With HSE06, we obtain for LiTaIrAl [#216] an average electron effective mass of 0.35 mₑ.

Calculations on Cu4In3GaO8 [#164] with PBEsol yield an average electron effective mass of 0.48 mₑ.

With PBEsol, we obtain for MgBeZn4Se2Te4 [#8] an average electron effective mass of 0.13 mₑ.

Calculations on Al2AsSb [#21] with PBEsol yield an average electron effective mass of 0.21 mₑ.

Calculations on CsScTe2 [#166] with PBEsol yield an average electron effective mass of 0.49 mₑ.

With PBEsol, we obtain for Hg2Mg3ZnS4Se2 [Pm] an average electron effective mass of 0.10 mₑ.

With MS0, we obtain for NaLiSn2F6 [#146] an average electron effective mass of 0.64 mₑ.

With r²SCAN+SOC, we obtain for Li2BaCaSb2 [#164] an average electron effective mass of 0.40 mₑ.